Calculated properties

orthorhombic Mo2S3Se (Pmc21, no. 26), isolated sheet, 1-layer-thick film
functional: LDA
remark: doubtful
ionization potential (IP): 6.07 eV

monoclinic KHgS(001) slab (C2/m, no. 12), thickness t = 21.3 Å
functional: optB88-vdW
ionization potential (IP): 3.37 eV

monoclinic barium diselenite (BaSe2O5) (C2/c, no. 15), isolated sheet, 2L
functional: TASK
ionization potential (IP): 6.43 eV

CdZn4Se4Te (Imm2), (010) surface, 8.2 Å film
functional: HSE06
ionization potential (IP): 5.53 eV

monoclinic Ba5Bi2O2(010) slab (C2/m, no. 12), thickness t = 5.5 Å
functional: r²SCAN+D3(BJ)-ATM
ionization potential (IP): 1.95 eV

monoclinic Sn2TeSe6 (C2/m, no. 12), isolated sheet, 1-layer-thick film
functional: HSE06+D3
ionization potential (IP): 5.94 eV

monoclinic SrPb2O2Cl2 (C2/m, no. 12), isolated sheet, 1-layer-thick film
functional: HISS
ionization potential (IP): 7.20 eV

RbAgHgTe2 (C2/m), (100) surface, 6.9 Å film
functional: mBEEF
ionization potential (IP): 4.15 eV

silica (SiO2), (10-11)-oriented film, thickness of about 14 Å, with substitution of the outermost O by Se
functional: WC
ionization potential (IP): 5.74 eV

trigonal YHBrI (P-3m1, no. 164), isolated sheet, 1-layer-thick film
functional: rVV10
remark: doubtful
ionization potential (IP): 6.15 eV

tetragonal Lu2MoO6(101) slab (I-42m, no. 121), thickness t = 3.9 Å
functional: HISS
ionization potential (IP): 8.27 eV

monoclinic InGa2BAs4(010) slab (Cm, no. 8), thickness t = 9.8 Å
functional: HSE03
ionization potential (IP): 5.19 eV

monoclinic SnGe4Si(010) slab (Cm, no. 8), 8.2 Å film with H-terminated surfaces
functional: PBEsol
ionization potential (IP): 4.45 eV

BaSiF6 (R-3m), (11-20) surface, 10.8 Å film
functional: r²SCAN
ionization potential (IP): 9.11 eV

rhombohedral magnesium cyanamide (MgCN2) (R-3m, no. 166), (11-20) face, thickness t = 6.5 Å
functional: SCAN
ionization potential (IP): 5.83 eV

CdGe2O5 (P-1), (100) surface, 9.7 Å film
functional: PBEsol
ionization potential (IP): 6.98 eV